wurtzite AlN (P63mc), Hf on Al's site next to Zr on Al's site, in its lowest form at each charge by HSE (remark: not checked against measurements) → lowest principal value of the elastic dipole (positive if it expands the crystal) (charge 0) 11.9 eV, middle principal value of the elastic dipole (positive if it expands the crystal) (charge 0) 29.6 eV, highest principal value of the elastic dipole (positive if it expands the crystal) (charge 0) 30.4 eV
bulk LaCl3 (P63/m), etch reaction LaCl3(s) + 3 Hacnac(g) → La(acnac)3(g) + 3 HCl(g) (acnac = 4-iminopent-2-en-2-olate) by r2SCAN+rVV10 → overall reaction energy per atom removed 3.85 eV
monoclinic ZrO2 (P21/c), Sr on Zr's site next to Ta on Zr's site, charge -2, spin 1/2, about C1 symmetry, nucleus: Zr with 7 O at 1.99 to 2.32 Å, 3.92 Å from the atom with the most spin by DD-PBE0 on HSE06 geometries (remark: not checked against measurements) → quadrupole coupling eQVzz/h of ⁹¹Zr -35.3 MHz
reaction Co(tmeda)(C2H5)Cl* → Co(tmeda)Cl* + C2H5* on Co(0001), tmeda: tetramethylethylenediamine by optB88-vdW//rev-vdW-DF2 (remark: this method puts whole depositions too far uphill; a pose with a barely broken bond is lower) → reaction energy (each species adsorbed separately) -0.79 eV
HCHO* → CH2* + O* on Rh(111) with 2.5 nm⁻² of preadsorbed N,N'-dimethylacetamidinate, 1.57 nm² cell, Me-amd: N,N'-dimethylacetamidinate by r2SCAN+rVV10//rev-vdW-DF2 (remark: the same calculation in rev-vdW-DF2 missed its lab check on clean surfaces' barriers; the slab's lower magnetic state isn't used; the clean surface's cell may differ in width) → energy of the transition state less that on the clean surface, both relative to the gas -0.02 eV
theta-Al2O3, (N(O) + V(Al)) complex, charge -3, spin 1/2, on the Al site with 4 O at a mean 1.77 Å and the O site with 3 Al at a mean 1.83 Å, about Cs symmetry, nucleus: Al with 4 O at 1.76 to 1.83 Å, 2.47 Å from the atom with the most spin, mean of 2 alike by HSE → quadrupole coupling eQVzz/h of ²⁷Al -9.54 MHz, field-gradient asymmetry η 0.69, net spin on the atom (in its Voronoi cell) -0.004 electrons, net s spin on the atom (in its PAW sphere) -0.001 electrons, net p spin on the atom (in its PAW sphere) -0.001 electrons, net d spin on the atom (in its PAW sphere) -0.001 electrons
pristine (110) face of NiAl, ordered monolayer of the phosphonic acid C7H9O3P (R-PO(OH)2 → RPO3H* + ½ H2, R = benzyl), 3.46 molecules per nm², 2 per cell by rev-vdW-DF2 → mean number of bonds to the surface 2 per molecule, mean bond length from the molecule's O to the surface's Al 1.90 Å
reaction Ru(dmbd)(CO)3(g) + 5/4 CH3OH(g) → Ru(s) + 5/4 dmbd(g) + 3/2 CO2(g) + 5/4 HCHO(g), dmbd: 2,3-dimethylbutadiene by ωB97M-V with measured sublimation enthalpies (remark: this method missed its lab check) → reaction enthalpy at 298 K 0.02 eV
4H-SiC, (Be(Si) + Mg(Si)) complex, 4H polytype, charge -1, spin 1/2, on the hexagonal site of Si and the hexagonal site of Si, about C1 symmetry, nucleus: Si with 4 C at 1.84 to 1.91 Å, 1.87 Å from the atom with the most spin by HSE (remark: may be spin-contaminated) → net spin on the atom (in its Voronoi cell) 0.004 electrons, net s spin on the atom (in its PAW sphere) -0.004 electrons, net p spin on the atom (in its PAW sphere) -0.004 electrons, net d spin on the atom (in its PAW sphere) 0.010 electrons
solid Er(bipy)(C8H4F3O3)3 (C8H4F3O3 has SMILES O=C(C=C([O-])C(F)(F)F)c1ccco1), molecular crystal, space group P21/c, 4 formula units per primitive cell, an ordered model of a disordered crystal by rev-vdW-DF2 → mean Er-O bond length 2.303 Å, mean Er-N bond length 2.508 Å, shortest intermolecular O-H contact 2.30 Å, shortest intermolecular C-H contact 2.58 Å, shortest intermolecular O-C contact 2.94 Å, shortest intermolecular Er-C contact 4.26 Å
gas-phase dissociation SnCl3(NHMe) → SnCl2(NHMe) + Cl by CCSD(T)//ωB97X-D3(BJ) (remark: not checked against measurements) → bond dissociation energy at 0 K 3.58 eV
the gas-phase protolysis Ir(acac)(cod) + (CH3)3CNH2 → Ir((CH3)3CNH)(cod) + Hacac, Hacac: acetylacetone (enol), acac: acetylacetonate, cod: 1,5-cyclooctadiene by collision-limit rate theory on PW6B95-D3(BJ)//ωB97X-D3(BJ) (remark: the same calculation in ωB97M-V missed its lab check on rates; no saddle was found, and the real rate may be far lower) → log10 of an upper bound on the rate constant in cm³ molecule⁻¹ s⁻¹ (100 °C, high-pressure limit) -29.2, log10 of an upper bound on the rate constant in cm³ molecule⁻¹ s⁻¹ (200 °C, high-pressure limit) -24.9, log10 of an upper bound on the rate constant in cm³ molecule⁻¹ s⁻¹ (300 °C, high-pressure limit) -22.1, log10 of an upper bound on the rate constant in cm³ molecule⁻¹ s⁻¹ (400 °C, high-pressure limit) -20.1
underdense amorphous InGaZnO4 of density 5.24 g/cm³, Ga atom (bonded to 4 O; 3.80 Å from the defect) at an O vacancy with one H 2.3 Å away (charge +1; as H on metal; the missing O was bonded to 1 In, 1 Ga and 1 Zn; the metals nearest to the vacant site are In at 2.1 Å, Zn at 2.4 Å, Ga at 3.3 Å, In at 3.5 Å and Zn at 3.7 Å) by LAK on r2SCAN geometries (remark: such values missed their lab check; a learned potential made the glass; includes a lasting rearrangement of the glass; the sign means little, as η is near 1) → quadrupole coupling C_Q of ⁷¹Ga -13.0 MHz
amorphous indium gallium zinc oxide with an atomic ratio of In:Ga:Zn = 3:1:1, O atom (bonded to 1 In and 2 Ga; 3.28 Å from the defect) at an O vacancy holding one H (charge -1; as H on metal; the missing O was bonded to 2 In, 1 Ga and 1 Zn; nearest metals Zn at 2.0 Å, Ga at 2.1 Å, In at 2.3 Å, In at 2.5 Å and In at 3.2 Å) by HSE06 on r2SCAN geometries (remark: such values missed their lab check; a learned potential made the glass; it may ionize in a larger cell; metals trap two of the electrons, and in HSE06 such forms are almost never as stable as charge +1) → quadrupole coupling C_Q of ¹⁷O 5.39 MHz
reaction TiCpCl2* → TiCpCl* + Cl* on Si-terminated TiSi(210) (axes b < c < a) by optB88-vdW//rev-vdW-DF2 (remark: this method puts whole depositions too far uphill) → reaction energy (each species adsorbed separately) 0.28 eV
O-doped BAs (F-43m, 6.25% of As sites substituted, 2.3×10²¹ cm⁻³), periodic array of neutral dopants, at the undoped r2SCAN lattice, site symmetry mm2, no spin-orbit coupling by LAK on r2SCAN geometries (remark: not checked against measurements) → magnetic moment per dopant 1 μB, magnetic moment on O 0.03 μB, magnetic moment on O's neighbors 0.41 μB
[Ce(H2O)8]³⁺(aq) + C2O4²⁻(aq) ⇌ [Ce(C2O4)(H2O)7]⁺(aq) + H2O, ligand, in any protonation state: oxalate by r2SCAN-D4/SMD//B3LYP-D4 with 12 explicit outer waters (remark: the same calculation in ωB97M-V/SMD missed its lab check; the method's mean absolute error on like measurements is 2.9 log units; Ce's f orbital was held fixed, which can move it by several kJ/mol) → log10 of the binding constant at 25 °C 8.3
wurtzite ZnO(10-10) fluorinated to 11.9 F/nm², F atom (in F6W; bonded to W, and to 2 Zn of the surface) of reacted WF6 (split into F5W (on O and Zn) and F (on Zn)), coverage 0.75 per nm² by PBEsol ΔSCF on r2SCAN+rVV10 geometries (remark: not checked against measurements; the surface is metastable, as it has a lower form; other products may be lower) → core-level F 1s binding-energy shift (relative to F bonded to W in gaseous WF6) -1.48 eV
H3O⁺-mediated hydrolysis of the P–O bond of PH(O)(OCH2CH3)-OCH2CH3 in water, 3 further explicit waters, etchant at 1 mol/L, associative path by PBE0-D3(BJ)/SMD//B3LYP-D4 (remark: this method missed its lab check; probably too high, as the hydronium must stay beside the bond) → Gibbs energy of the first transition state relative to the separated reactants (P-O forms and 2 H transfers, 25 °C) 119.3 kJ/mol, Gibbs energy of the product complex relative to the separated reactants (25 °C) 13.5 kJ/mol
the gas-phase reaction Hf(NCO)(OMe)3 → Hf(OMe)3 + NCO by a collision-limit estimate on CCSD(T)//PBE0-D3(BJ) (remark: not checked against measurements) → log10 of an upper bound on the high-pressure rate constant in s⁻¹ (200 °C) -38.8, log10 of an upper bound on the high-pressure rate constant in s⁻¹ (300 °C) -28.6, log10 of an upper bound on the high-pressure rate constant in s⁻¹ (400 °C) -21.4
diffusion of the interstitial H along the coincidence interface of Pnma NiSi(010) with two sheets of graphene, matched at 4:21 surface cells, rotated by 12.6°, graphene strained by 2.4% and 1% by RPBE+D4 (remark: the same calculation in r2SCAN missed its lab check; an idealized interface) → migration barrier (along [100]) 0.71 eV, migration barrier (along [00-1]) 0.71 eV, migration barrier in the easiest direction minus the bulk's 0.34 eV, migration barrier in the easiest direction minus the bulk's, plus the segregation energy -1.03 eV
amorphous indium gallium zinc oxide with an atomic ratio of In:Ga:Zn = 1:3:2, metal with the most spin at an O vacancy holding one H (charge 0; with one electron trapped on metals) by r²SCAN (remark: not checked against measurements; a learned potential made the glass; this method's Ga and In couplings were 30 to 70% too small in two measured radicals; the isotropic part lacks core polarization; such forms are almost never the stable ones) → isotropic ¹¹⁵In hyperfine coupling (mean over 4 sites where that is In) 4585 MHz, isotropic ¹¹⁵In hyperfine coupling (lowest of 4 sites where that is In) 2694 MHz, isotropic ¹¹⁵In hyperfine coupling (highest of 4 sites where that is In) 6440 MHz, scatter (1σ) of the isotropic ¹¹⁵In hyperfine coupling (over 4 sites where that is In) 1530 MHz
Al_Si near the interface of the SiO2-capped polar faces of Al0.25Ga0.75N, 5.7 Å into the amorphous SiO2 from interface 2, the N face, (000-1), of Al0.25Ga0.75N against SiO2, at a site bonded to 4 O by HSE (remark: one site in one model; this method missed its lab check) → vertical level above valence band of Al0.25Ga0.75N (charge 0 to -1) 2.13 eV, relaxation energy after the vertical transition (charge 0 to -1) 1.45 eV, mass-weighted displacement ΔQ between the charge states (0/-1) 2.9 amu^½ Å
the reaction Ir(cod)(Cp)* → Ir(Cp)* + cod* on Ir(211) precovered with 1.6 (Cp) per nm², 1.82 nm² cell, cod: 1,5-cyclooctadiene by harmonic transition-state theory on RPBE//rev-vdW-DF2 (remark: an adsorbate's ring lies on the surface, and has nearly left its metal; the barrier may be far too high, as the path may not begin at the reactant's lowest pose; the path may rise further; only an estimate, as no saddle converged; may be too fast, as any rise to the separated fragments isn't counted; the reactant is unbound in this method, so this means little) → log10 of the forward rate constant in s⁻¹ (200 °C) -5.0, log10 of the forward rate constant in s⁻¹ (300 °C) -1.5, log10 of the forward rate constant in s⁻¹ (400 °C) 0.9
silanol-terminated SiO2 (α-cristobalite, (101) face) with 4.9 single ≡Si–OH sites per nm², C atom (in C5CrO5; bonded to O and Cr; C-O 1.15 Å, C-Cr 1.83 Å) of the adsorbed product of the step Cr(CO)6 → Cr(CO)5* + CO, coverage 0.61 per nm² by HSE06 ΔSCF on r2SCAN+rVV10 geometries (remark: its lab check passed, but had no case like this; the product may have lower forms; less sure, as electrons probably drifted into a level that the hole pulls down) → core-level C 1s binding energy (from the vacuum level of the adsorbate-free surface, calibrated to one measured line) 292.32 eV
one I solute atom at a substitutional site 3.4 Å under the FM Ni(100) surface by r2SCAN+rVV10 on rescaled rev-vdW-DF2 geometries (remark: the same calculation in rev-vdW-DF2 missed its lab check on pure metals) → substitution energy (I taken from gaseous HI minus ½ H2, Ni returned to ferromagnetic solid Ni) 2.59 eV, segregation energy (from the like site 5.2 Å deep, negative if this site is favored) -0.03 eV
an extra C atom in amorphous Ru70Ta30, mean over cells, no tunneling by r2SCAN + harmonic transition-state theory (remark: not checked against measurements; for H in metallic glasses such barriers are mostly above the measured ones; a learned potential made the glass; may be off by several orders of magnitude) → log10 of the diffusivity in m²/s (25 °C) -29.1, log10 of the diffusivity in m²/s (100 °C) -24.6, log10 of the diffusivity in m²/s (400 °C) -16.6
HfN (#225), interstitial osmium (Os(i)) diffusion by RPBE on r2SCAN geometries (remark: not checked against measurements) → migration barrier (in all three dimensions) 0.63 eV, solution energy at the highest saddle (against bulk Os) 10.46 eV, energy of the true interstitial above the lowest form, where it takes a host atom's site 0.40 eV, migration barrier as a true interstitial, never resting on a host atom's site 0.23 eV
Ta5N6 (#193), C bound to the Ta vacancy, the lowest of the inequivalent Ta sites, C next to 1 N, host N/Ta displaced off the lattice sites, including the vacancy's formation, C taken from CH4 with release of H2, removed Ta referred to the pure element by r2SCAN+rVV10 on rescaled r2SCAN geometries (remark: not checked against measurements; the real crystal is probably full of vacancies, unlike this ideal one; a site further from the vacancy may bind it more) → solution energy (without zero-point energy) 5.27 eV, solution energy (with zero-point energy from r2SCAN) 4.75 eV
dicobalt hexacarbonyl tert-butylacetylene adsorbed on bare InP(110), coverage 0.68 per nm², intact by r2SCAN+rVV10 → deformation energy of the surface 0.01 eV, deformation energy of the adsorbate 0.03 eV, interaction energy of the deformed adsorbate and surface -0.95 eV, nonlocal dispersion term of the adsorption energy -0.55 eV
m-HfO2(010) between two Mo(110) contacts (5.6 extra O/nm²), added O atom (bonded to 1 Hf at 1.98 Å and 2 Mo at 2.00 to 2.06 Å; 1.5 Å outside the electrode's outer plane) at interstitial O (1.5 Å outside the electrode's outer plane) in a stack by PBEsol ΔSCF on r2SCAN geometries (remark: atoms' shifts narrowly missed their lab check; one small model of the interface; the shift's zero is unsure by a few tenths of an eV) → core-level O 1s binding-energy shift (relative to the mean line 3 to 5.5 Å from the metal in the monoclinic HfO2(010) without the defect) -0.74 eV, initial-state part of the O 1s shift (relative to the mean line 3 to 5.5 Å from the metal in the monoclinic HfO2(010) without the defect) 0.02 eV, final-state (screening) part of the O 1s shift (relative to the mean line 3 to 5.5 Å from the metal in the monoclinic HfO2(010) without the defect) -0.76 eV
wurtzite GaN (#186), (In(Ga) + N(i)) complex, net spin 1 μB at charge 0 and 0 μB at charge -1 by r²SCAN (remark: the pair isn't bound at some charges) → mass-weighted displacement ΔQ between the charge states (0/-1) 2.38 amu^½ Å, largest displacement of an atom between the charge states (0/-1) 0.23 Å